DFT results

[DFT (LDA)] BaCdAsF (P4/nmm), (100) surface, 8.8 Å film (remark: doubtful: it includes the strain energy of another functional's geometry): E_surf = 0.75 J m-2